First-principles data

We ran r2SCAN+rVV10 on the matlockite-structured LaOBr(001)–La(111) interface (remark: this method failed a lab check: a work of adhesion's change between two substrates) and found that its work of separation is 0.57 J/m², its work of adhesion (at most twice the metal's surface energy) is 0.57 J/m² and its contact angle is 109 degrees.

When the rock salt-structured VN(001)–CuPd(110) interface is calculated with r2SCAN+rVV10, the work of separation is 2.06 J/m², the work of adhesion (at most twice the metal's surface energy) is 2.06 J/m², the contact angle is 87 degrees and the spacing is 2.21 Å.